GeTiO4 [Cmmm, No. 65] / r²SCAN / K0 241 GPa